First-principles data

Q: What does r2SCAN meta-GGA give for MnGaSi [P4/mmm] (remark: the magnetic order is undecided)?
A: The net spin moment is 0.28 μB per atom.

Task: estimate the r2SCAN meta-GGA result for CrSi3 [Pmma] (remark: the magnetic order is undecided).
Answer: net spin moment 0.00 μB per atom

Q: What does r2SCAN meta-GGA give for the Mo-Mn-Ru-Zn compound Mo2MnRu3Zn2 [Pn-3m]?
A: The net spin moment is 0.00 μB per atom.

Q: What does r2SCAN meta-GGA give for Ca5CAs2 [C2/m] (remark: the magnetic order is undecided)?
A: The net spin moment is 0.01 μB per atom.